DFT results

- ordered InP0.75As0.25 [Amm2, no. 38], neutral indium-site vacancy (next to 1 As and 3 P), 32-atom simulation cell, with respect to the elemental phases: MACE-MPA-0 (machine-learned potential) ΔEf 2.6 eV
- CuPt-ordered InGaAs2 [R3m], neutral In-on-Ga antisite, 28-atom cell, from the pure elements: PET-OMAD-S (machine-learned potential) ΔEf 0.1 eV
- ordered Al0.5Ga0.5P [P-4m2, no. 115], neutral gallium on the aluminum site, 32-atom simulation cell, with respect to the elemental phases: PBEsol ΔEf 0.4 eV
- O6PbSrTi2 [Pmm2, no. 25], neutral titanium-site vacancy, 30-atom simulation cell, with respect to the elemental phases: MACE-MPA-0 (machine-learned potential) ΔEf 12.6 eV
- NbP [I4_1md, no. 109], neutral phosphorus-site vacancy, 36-atom simulation cell, P-rich chemical potentials: PET-MAD-S 1.6+D3(BJ) (machine-learned potential) ΔEf 4.1 eV
- CuGaS2 [Pmn2_1, no. 31], neutral copper-site vacancy, 32-atom simulation cell, with respect to the elemental phases: PBE ΔEf 0.4 eV
- ordered Ta0.5Nb0.5As0.5P0.5 [Imm2, no. 44], neutral arsenic on the tantalum site, 36-atom simulation cell, with respect to the elemental phases: PBE (remark: doubtful: it includes the strain energy of another functional's geometry) ΔEf 4.1 eV
- ordered Hf0.5Zr0.5SeTe [P3m1, no. 156], neutral zirconium-site vacancy, 24-atom simulation cell, with respect to the elemental phases: PET-MAD-S 1.6 (machine-learned potential) (remark: doubtful: it includes the strain energy of another functional's geometry) ΔEf 5.3 eV
- HfN6Ti4Zr [C2/m, no. 12], neutral titanium-site vacancy (site 1 of 2), 24-atom simulation cell, with respect to the elemental phases: r2SCAN ΔEf 3.3 eV
- NaCl-type CsI, neutral cesium-site vacancy, 32-atom simulation cell, Cs-rich chemical potentials: PBE (remark: doubtful: it includes the strain energy of another functional's geometry) ΔEf 4.3 eV
- α-OSn, neutral oxygen-site vacancy, O-rich chemical potentials, 32 atoms per supercell, biaxial ε∥ = -0.75% in (001): rVV10 (remark: doubtful: it includes the strain energy of another functional's geometry) ΔEf 4.0 eV
- low cristobalite (O2Si), neutral oxygen-site vacancy, 24-atom simulation cell, O-rich chemical potentials: PBE (remark: doubtful: it includes the strain energy of another functional's geometry) ΔEf 5.0 eV